Simulation summary

CuAuBr<sub>2</sub>Cl<sub>2</sub> in C2/c
functional: r2SCAN+rVV10
formation energy from the elements: -0.41 eV per atom

ZrW<sub>4</sub>O<sub>12</sub> in I4/mmm
functional: r²SCAN
formation energy from the elements: -2.39 eV per atom

Li2Pt3B in P4332
functional: r²SCAN
formation energy from the elements: -0.60 eV per atom

Ni3Si0.5Sn0.5 in Pm-3m, random alloy
functional: r²SCAN
formation energy from the elements: -0.26 eV per atom